Simulation summary

## Al4Ga3MgLa2 [P-4m2]
r2SCAN results
reflectance (450 nm): 59 %
reflectance (550 nm): 56 %
reflectance (633 nm): 57 %
reflectance (650 nm): 58 %

## PtPd2Ba [R-3m]
r2SCAN results
reflectance (450 nm): 51 %
reflectance (550 nm): 54 %
reflectance (633 nm): 52 %
reflectance (650 nm): 52 %

## Rh5NiS8 [F-43m]
r2SCAN results
reflectance (450 nm): 48 %
reflectance (550 nm): 47 %
reflectance (633 nm): 44 %
reflectance (650 nm): 44 %

## SnZnLa [P-6m2]
r2SCAN results
reflectance (450 nm): 45 %
reflectance (550 nm): 44 %
reflectance (633 nm): 40 %
reflectance (650 nm): 40 %

## Ag7Pd2Sr3 [R-3m]
r2SCAN results
reflectance (450 nm): 50 %
reflectance (550 nm): 52 %
reflectance (633 nm): 66 %
reflectance (650 nm): 69 %

## Cu2Mg4La [Cmmm]
r2SCAN results
reflectance (450 nm): 56 %
reflectance (550 nm): 71 %
reflectance (633 nm): 72 %
reflectance (650 nm): 72 %

## MgCaBa [P4/nmm]
r2SCAN results
reflectance (450 nm): 48 %
reflectance (550 nm): 72 %
reflectance (633 nm): 70 %
reflectance (650 nm): 69 %

## InCd2Ca3 [Cmmm]
r2SCAN results
reflectance (450 nm): 58 %
reflectance (550 nm): 54 %
reflectance (633 nm): 50 %
reflectance (650 nm): 49 %

## IrRhCa [Imma]
r2SCAN results
reflectance (450 nm): 70 %
reflectance (550 nm): 70 %
reflectance (633 nm): 73 %
reflectance (650 nm): 73 %

## Cu4Zr3Si4 [Immm]
r2SCAN results
reflectance (450 nm): 53 %
reflectance (550 nm): 52 %
reflectance (633 nm): 49 %
reflectance (650 nm): 48 %

## AlZn3Ag2 [C2/c]
r2SCAN results
reflectance (450 nm): 77 %
reflectance (550 nm): 81 %
reflectance (633 nm): 82 %
reflectance (650 nm): 82 %

## ZnAuSc [P-62m]
r2SCAN results
reflectance (450 nm): 51 %
reflectance (550 nm): 61 %
reflectance (633 nm): 65 %
reflectance (650 nm): 63 %

## ThBiTe [P4/nmm]
r2SCAN+rVV10 results
reflectance (450 nm): 45 %
reflectance (550 nm): 38 %
reflectance (633 nm): 35 %
reflectance (650 nm): 35 %

## Ni2CaAs2 [P4/nmm]
r2SCAN results
reflectance (450 nm): 29 %
reflectance (550 nm): 44 %
reflectance (633 nm): 56 %
reflectance (650 nm): 58 %

## BaCaPdAg [R3m]
r2SCAN results
reflectance (450 nm): 48 %
reflectance (550 nm): 47 %
reflectance (633 nm): 60 %
reflectance (650 nm): 61 %

## Zn4Th [I4/mmm]
r2SCAN results
reflectance (450 nm): 65 %
reflectance (550 nm): 58 %
reflectance (633 nm): 56 %
reflectance (650 nm): 57 %

## GaRh2Ba [R-3m]
r2SCAN results
reflectance (450 nm): 42 %
reflectance (550 nm): 44 %
reflectance (633 nm): 47 %
reflectance (650 nm): 49 %

## RhCoHf2 [P4/mmm]
r2SCAN results
reflectance (450 nm): 46 %
reflectance (550 nm): 43 %
reflectance (633 nm): 45 %
reflectance (650 nm): 44 %

## Bi2AgY [P4/nmm]
r2SCAN+rVV10 results
reflectance (450 nm): 54 %
reflectance (550 nm): 52 %
reflectance (633 nm): 53 %
reflectance (650 nm): 53 %

## Sc8P3Te4Se [R-3m]
r2SCAN results
reflectance (450 nm): 29 %
reflectance (550 nm): 31 %
reflectance (633 nm): 34 %
reflectance (650 nm): 34 %

## SnRuLa [Pnma]
r2SCAN results
reflectance (450 nm): 48 %
reflectance (550 nm): 43 %
reflectance (633 nm): 45 %
reflectance (650 nm): 47 %

## TiCo4Pt [F-43m]
r2SCAN results
reflectance (450 nm): 53 %
reflectance (550 nm): 57 %
reflectance (633 nm): 61 %
reflectance (650 nm): 62 %

## GaRu5Sc6 [Immm]
r2SCAN results
reflectance (450 nm): 40 %
reflectance (550 nm): 45 %
reflectance (633 nm): 48 %
reflectance (650 nm): 49 %

## PdNiLi2H6 [Fm-3m]
r2SCAN results
reflectance (450 nm): 74 %
reflectance (550 nm): 67 %
reflectance (633 nm): 49 %
reflectance (650 nm): 48 %